compound & symmetry & system & functional & remark & result \\
\hline
ordered LaIn$_{0.5}$Ga$_{0.5}$O$_{3}$ & No. 148 & - & LDA & - & CBM effective mass 0.56 m_0 \\
ordered WSe$_{0.5}$STe$_{0.5}$ & No. 8 & uniaxial strain ∥ [001]: +1%, transverse dimensions constant & HSE06 & - & calculated band gap E$_{g}$ 0.82 eV \\
Sc-Sn compound Sc$_{3}$Sn & No. 194 & - & PBEsol & without LO-TO splitting & highest Γ-point phonon frequency 252 cm⁻¹ \\
stannite SnHgCu$_{2}$Se$_{4}$ & - & +1.5% strain applied along the [110] axis & SevenNet-l3i5+D3(BJ) (machine-learned potential) & without LO-TO splitting & highest Γ-point phonon frequency 222 cm⁻¹ \\
BaSrO4 & Cmmm & +1% biaxial strain in the (100) plane, other dimensions held & MACE-MPA-0 (machine-learned potential) & - & strain energy E$_{s}$ 1.909 meV/atom; average in-plane stress (tensile positive) 1.825 GPa \\
ordered Cd$_{0.25}$Zn$_{0.75}$Se$_{0.5}$Te$_{0.5}$ & No. 8 & +1.2% equibiaxial strain in (001) & HSE06 & without LO-TO splitting & highest Γ-point phonon frequency 199 cm⁻¹ \\
MoGeC$_{2}$ & No. 156 & - & MS1 & - & atomic volume 12.3 Å^3/atom \\
Sr2YLuAg2Se6 & Cm & - & PBEsol & - & orientationally averaged effective hole mass (harmonic average) 0.291 m_0; shear modulus (VRH average) 27.19 GPa; VRH Young's modulus 70.24 GPa; ω$_{max}$(Γ) of the simulation cell 200.4 cm⁻¹; excess enthalpy over a mechanical mixture of C2/m SrYAgSe$_{3}$ and C2/m SrLuAgSe$_{3}$ 0.035 meV/atom; ν$_{H}$ 0.292 \\